Computed values

compound, symmetry, method, ε_misfit on Si(111) (best match with symmetry retained) [%], MCIA on the silicon (111) substrate for mismatch up to 2% [Å²], misfit strain for the best simple symmetry-preserving match to Si(111) [%], epitaxial strain on Si(111) (best simple match) [%]
Ba6Y2Ti4O17, P63/mmc, DFT (r2SCAN), 12.4, 90, 12.4, 12.4